DFT results

SiOCH model surface of methylated a-SiO2 (2.8 Si-CH3/nm², 1.4 OH/nm²), reaction Ru(tmm)(CO)3 → Ru(tmm)(CO)2* + CO (Ru(tmm)(CO)3 = tricarbonyl(trimethylenemethane)ruthenium) at a full inhibitor layer of 1,3-diisopropylimidazol-2-ylidene (bound by IiPr + H* → C9H17N2*; 0.7 per nm²), 1.45 nm² cell by ωB97M-V//r²SCAN+rVV10 (remark: not checked against measurements; one patch of a glass that a learned potential made; the slab may have a lower form) → reaction energy from the separated reactants to the adsorbed products -0.05 eV, reaction energy between isolated reactants and isolated products 0.10 eV
clean W(110), reaction HfI4 → HfI3* + I* at a full inhibitor layer of butanethiol (bound by BuSH → C4H9S* + ½ H2; 6.1 per nm²), 1.48 nm² cell, gas at 10 Pa by transition-state theory on optB88-vdW//r²SCAN+rVV10 (remark: not checked against measurements; from a constrained structure, not a true saddle; the final products' energy is unknown; the inhibitors move aside, over an unknown barrier; with estimated vibrations) → log10 of the net turnover frequency in s⁻¹ at 150 °C, neglecting competing reactions -55.0, log10 of the net turnover frequency in s⁻¹ at 250 °C, neglecting competing reactions -44.8, log10 of the net turnover frequency in s⁻¹ at 350 °C, neglecting competing reactions -37.9
clean Cu(111), reaction C2H5S* → C2H4 + SH* at a full inhibitor layer of ethanethiol (bound by EtSH → C2H5S* + ½ H2; 6.1 per nm²), 1.48 nm² cell by rev-vdW-DF2//r²SCAN+rVV10 (remark: r2SCAN+rVV10 missed its lab check on layers' densities and losses; a lower path may exist) → reaction barrier 1.64 eV
TiN (100), bare, (ethylcyclopentadienyl)(pyrrolyl)ruthenium adsorbed on a full inhibitor layer of acetylacetone (enol) (bound by Hacac → C5H7O2* + ½ H2; 3.4 per nm²), 1.78 nm² cell by transition-state theory on r²SCAN+rVV10 (remark: not checked against measurements; its electronic state is in doubt; with estimated vibrations) → log10 of the first-order rate constant for molecular desorption in s⁻¹ at 150 °C 12.4
clean Pt(111), HfCl4 adsorbed on a full inhibitor layer of butanal (bound by butanal → C4H7O* + ½ H2; 5.4 per nm²), less one molecule per cell,, 1.67 nm² cell by optB88-vdW//r²SCAN+rVV10 (remark: not checked against measurements; the reference layer relaxed to a lower form) → adsorption energy of the intact molecule, negative when bound -1.03 eV
amorphous HfO2 with 6.7 OH per nm², reaction Hf(NMe2)4 → HfC8H24N4(H)* (in which the surface's O-H bond parts, with what it took from the surface in brackets; Hf(NMe2)4 = tetrakis(dimethylamido)hafnium) at a full inhibitor layer of FC6H4NH2 (bound by FC6H4NH2 + OH* → C6H5NF* + H2O; 3.3 per nm²), 1.19 nm² cell, gas at 10 Pa by transition-state theory on rev-vdW-DF2//r²SCAN+rVV10 (remark: not checked against measurements; one patch of a glass that a learned potential made; with estimated vibrations) → log10(k/s⁻¹) from the adsorbed state at 250 °C 4.6
non-crystalline Ta2O5 with 4.7 surface OH groups per square nanometer, reaction MoCl5 → MoCl4* + Cl* at a full inhibitor layer of acetic acid (bound by AcOH + OH* → C2H3O2* + H2O; 3.9 per nm²), 1.27 nm² cell, gas at 10 Pa by transition-state theory on r²SCAN+rVV10 (remark: not checked against measurements; a lower path may exist; from a constrained structure, not a true saddle; one patch of a glass that a learned potential made; the inhibitors move aside, over an unknown barrier; the reference layer relaxed to a lower form; the slab has a lower form; the top may be a constrained point on the way into the layer; with estimated vibrations) → log10 of the frequency factor for reaction of the adsorbed molecule in s⁻¹ at 400 °C 13.0, log10(k/s⁻¹) from the adsorbed state at 400 °C 2.3
Al2O3 (amorphous, 7.2 surface F per nm²), reaction F* + Hf(NEtMe)4 → NEtMe* + HfF(NEtMe)3 (Hf(NEtMe)4 = tetrakis(ethylmethylamido)hafnium), 2.22 nm² cell by rev-vdW-DF2//r²SCAN+rVV10 (remark: r2SCAN+rVV10 missed its lab check on barriers; a lower path may exist; includes a rearrangement of the surface; one patch of a glass that a learned potential made; the saddle may be that of another motion; the slab has a lower form) → E_TS − E_IS, with the adsorbed state as initial state (IS) 2.54 eV
hydroxylated wurtzite ZnO(0001), with 5.6 bridging OH per nm², reaction Ru(dmbd)(CO)3 → Ru(dmbd)(CO)2* + CO (Ru(dmbd)(CO)3 = tricarbonyl(2,3-dimethylbutadiene)ruthenium), 1.08 nm² cell by optB88-vdW//r²SCAN+rVV10 (remark: r2SCAN+rVV10 missed its lab check on barriers; a lower, reacted state exists; the polar slab has an unscreened field) → E_TS − E_IS, with the adsorbed state as initial state (IS) 1.25 eV
Mo(110) with a (2×1) array of threefold-coordinated O adatoms at a coverage of 0.5 ML, reaction Ru(tmm)(CO)3 → C7H5O3Ru* + H* (by C-H scission, on the surface's metal atoms; Ru(tmm)(CO)3 = tricarbonyl(trimethylenemethane)ruthenium), 1.12 nm² cell by rev-vdW-DF2//r²SCAN+rVV10 (remark: r2SCAN+rVV10 missed its lab check on barriers; a lower, reacted state exists; the saddle may be that of another motion) → E_TS − E_IS, with the adsorbed state as initial state (IS) 0.92 eV
β-Si3N4(0001) with 6.0 OH and 6.0 NH per nm², carrying the product of O-H* + Mo(MeCp)(CO)2(NO) → O-Mo(CO)2(NO)* + MeCpH, H2 adsorbed, 1.50 nm² cell, gas at 10 Pa by transition-state theory on ωB97M-V//r²SCAN+rVV10 (remark: not checked against measurements; the precursor's own reaction is doubtful; the slab has a lower form) → common logarithm of the fraction of sites occupied by the intact molecule at equilibrium at 250 °C, disregarding reactions -7.9
Ru(0001) with O adatoms occupying 25% of the hcp hollow sites in a (2×2) array, reaction Ru(EtCp)2 → C14H17Ru* + H* (by C-H scission, with the H going to the surface's O; Ru(EtCp)2 = bis(ethylcyclopentadienyl)ruthenium) at a full inhibitor layer of aniline (bound by aniline → C6H6N* + ½ H2; 4.0 per nm²), less one molecule per cell,, 1.76 nm² cell, gas at 10 Pa by transition-state theory on optB88-vdW//r²SCAN+rVV10 (remark: not checked against measurements; an unconfirmed saddle; the product can fall back, so it assumes a further step that takes 1 s; with estimated vibrations) → log10 of the net turnover frequency in s⁻¹ at 150 °C, neglecting competing reactions -13.1, log10 of the net turnover frequency in s⁻¹ at 250 °C, neglecting competing reactions -13.3, log10 of the net turnover frequency in s⁻¹ at 350 °C, neglecting competing reactions -13.4
wurtzite CoO(0001) with 5.7 bridging OH per nm² (a model of cobalt's native oxide), reaction C2H5O* → C2H4O + H* at a full inhibitor layer of ethanol (bound by EtOH + OH* → C2H5O* + H2O; 5.7 per nm²), 1.40 nm² cell by HSE06-D3(BJ)//r²SCAN+rVV10 (remark: r2SCAN+rVV10 missed its lab check on layers' densities and losses) → E_rxn, adsorbed final state 1.34 eV, ΔE_r (gaseous product desorbed) 2.24 eV, by-product desorption energy 0.90 eV
Si(100)-(2×1), with one OH and one H on each dimer, and every OH on the same side of the row, MoOCl4 adsorbed, 1.18 nm² cell by transition-state theory on optB88-vdW//r²SCAN+rVV10 (remark: not checked against measurements; an electron probably moves on adsorption) → Arrhenius activation energy of molecular desorption at 250 °C 1.21 eV, log10 of the first-order rate constant for molecular desorption in s⁻¹ at 150 °C 2.6, log10 of the first-order rate constant for molecular desorption in s⁻¹ at 250 °C 5.3, log10 of the first-order rate constant for molecular desorption in s⁻¹ at 350 °C 7.2, log10 of the first-order rate constant for molecular desorption in s⁻¹ at 450 °C 8.5
AlN(0001) surface (3/4 ML NH2 + 1/4 ML NH3 atop Al) bearing N-MoO2Br* formed from N-H* and MoO2Br2 with release of HBr, H2 adsorbed, 1.00 nm² cell, gas at 10 Pa by transition-state theory on HSE06-D3(BJ)//r²SCAN+rVV10 (remark: not checked against measurements; the polar slab has an unscreened field; the precursor's own reaction is doubtful) → common logarithm of the fraction of sites occupied by the intact molecule at equilibrium at 250 °C, disregarding reactions -7.4
pristine cubic TaN(100), distorted, reaction [C6H6N]* + Ta(NMe2)5 → NMe2* + [C6H6N]Ta(NMe2)4* (Ta(NMe2)5 = pentakis(dimethylamido)tantalum) at a full inhibitor layer of aniline (bound by aniline → C6H6N* + ½ H2; 3.9 per nm²), less one molecule per cell,, 1.54 nm² cell, gas at 10 Pa by transition-state theory on optB88-vdW//r²SCAN+rVV10 (remark: not checked against measurements; from a constrained structure, not a true saddle; its electronic state is in doubt; the ideal slab's distortion is peculiar to this cell; with estimated vibrations) → log10(k/s⁻¹) from the adsorbed state at 250 °C -49.6